Computed values

[DFT-PBEsol] ordered Hf0.5Ti0.5O2 [Pnc2], (001) biaxial strain, ε = +1.2%: direction-averaged hole mass mh (harmonic mean) = 1.547 mₑ, strain-induced change in total energy = 3.632 meV/atom, mean in-plane stress (negative in compression) = 4.314 GPa
[DFT-PBEsol] perovskite strontium chromite: volume per atom = 11 Å³ per atom
[DFT-PBEsol] rutile TiO2 [P42/mnm] (remark: doubtful): effective mass of electrons = 0.83 mₑ [measured: TiO2 (anatase, I41/amd): electron mass 1 m_e (smallest effective mass, slightly oxygen-deficient)]
[DFT-r2SCAN] Mn3Fe3Sn2 [P4mm]: net magnetization = 2.0 Bohr magnetons per atom
[PET-OMAD-S (machine-learned potential)] Mg2PtPb [P63/mmc]: volume per atom = 20 Å³ per atom
[DFT-PBEsol] La2TiScO6 [R-3] (remark: doubtful: it includes the strain energy of another functional's geometry): ΔEf = -3.4 eV atom⁻¹
[r2SCAN+D4] ordered CdSe0.25S0.75 [P-43m]: computed Eg^dir = 1.406 eV
[DFT-PBE] CsLaMoO5 [P4/nmm] (remark: doubtful): direction-averaged hole mass mh (harmonic mean) = 2.834 mₑ
[GW (G0W0@PBEsol)] CdSiCS [P3m1], -1% [0001] uniaxial strain: computed Eg^dir = 1.990 eV
[AM05] MoGeSi [I4mm], (001) biaxial strain, ε = +2.4% (remark: doubtful: the average over energy may be far from the value at the Fermi level itself, and can even change the other way): mean density of states in a window of roughly ±0.2 eV centred on EF = 0.111 states/eV per atom
[DFT-PBE] AgKN2O4 [Cm] (remark: doubtful): effective mass of electrons = 3.77 mₑ
[PBE+D3(BJ)] In4CuZnO8 [F-43m]: net magnetization = 0.1 Bohr magnetons per atom